Calculated properties

Within HSE06 on r2SCAN geometries, a Ga atom (bonded to 4 O; 3.95 Å from the defect) at an O vacancy (charge 0; the missing O was bonded to 3 In and 1 Ga; nearest metals In at 1.4 Å, Ga at 2.1 Å, In at 2.3 Å, In at 2.6 Å and Zn at 3.3 Å) in In-Ga-Zn oxide (amorphous, 3:2:1 metal atomic ratio) (remark: such values missed their lab check; a learned potential made the glass; it may ionize in a larger cell) is found to have a ⁷¹Ga QCC (C_Q) of 26.2 MHz. Within r²SCAN, a Ga atom (neighbours O at 1.82, 1.83 and 1.87 Å; H at 1.62 Å; nearest metal Ga at 3.05 Å; 1.62 Å from the defect) at an O vacancy holding one H (charge -1; as H on metal; the missing O was bonded to 1 In, 1 Ga and 1 Zn; nearest metals Ga at 1.8 Å, Zn at 1.9 Å, In at 2.6 Å, Ga at 2.8 Å and Ga at 3.4 Å) in a-InGaZnO4 at a low density of 5.53 g/cm³ (remark: such values missed their lab check; a learned potential made the glass; metals trap two of the electrons, and in HSE06 such forms are almost never as stable as charge +1) is found to have a ⁷¹Ga QCC (C_Q) of 11.0 MHz and a quadrupole asymmetry parameter η of 0.34. Within LAK on r2SCAN geometries, a Ga atom (bonded to 5 O at 1.90 to 1.99 Å) in In-Ga-Zn oxide (amorphous, 2:1:2 metal atomic ratio) (quenched sample no. 4, free of defects) (remark: such values missed their lab check; a learned potential made the glass; the sign means little, as η is near 1) is found to have a ⁷¹Ga QCC (C_Q) of 7.9 MHz. A Ga atom (bonded to 4 O at 1.80 to 1.85 Å) in In-Ga-Zn oxide (amorphous, 4:2:3 metal atomic ratio) (quenched sample no. 3, free of defects) was studied in LAK on r2SCAN geometries (remark: such values missed their lab check; a learned potential made the glass), where its ⁷¹Ga QCC (C_Q) equals -8.2 MHz. Within r2SCAN with semicore states, a Ga atom (bonded to 5 O at 1.87 to 2.04 Å) in indium gallium oxide (amorphous, 1 In per 2 Ga) (quenched sample no. 2, free of defects) (remark: such values missed their lab check; a learned potential made the glass) is found to have a ⁷¹Ga QCC (C_Q) of -14.7 MHz. Within r²SCAN, a Ga atom (with a share of the trapped electrons; neighbours O at 1.84, 1.87 and 1.89 Å; nearest metal In at 2.83 Å; 1.77 Å from the defect) at an O vacancy (charge 0; the missing O was bonded to 2 In and 2 Ga; nearest metals Ga at 1.8 Å, In at 1.9 Å, Ga at 2.2 Å, In at 2.7 Å and Ga at 3.3 Å) in indium gallium oxide (amorphous, 3 In per 1 Ga) (remark: such values missed their lab check; a learned potential made the glass; it may ionize in a larger cell) is found to have a ⁷¹Ga QCC (C_Q) of -10.5 MHz and a quadrupole asymmetry parameter η of 0.77. A Ga atom (bonded to 4 O at 1.85 to 1.88 Å) in indium gallium oxide (amorphous, 1 In per 1 Ga) (quenched sample no. 3, free of defects) was studied in r2SCAN with semicore states (remark: such values missed their lab check; a learned potential made the glass), where its ⁷¹Ga QCC (C_Q) equals 13.1 MHz. A Ga atom (bonded to 4 O at 1.83 to 1.90 Å) in amorphous In-Ga-Zn oxide (In:Ga:Zn = 1:1:2) (defect-free, quenched sample 1) was studied in r2SCAN with semicore states (remark: such values missed their lab check; a learned potential made the glass; the sign means little, as η is near 1), where its ⁷¹Ga QCC (C_Q) equals 16.9 MHz.